Simulation summary

According to r²SCAN+D4, a neutral P_Ga center in GaAlP2 (space group P2_1/m, monoclinic) (32-atom supercell, elemental reference states) (remark: doubtful: it includes the strain energy of another functional's geometry) has a formation energy E_f of 2.09 eV.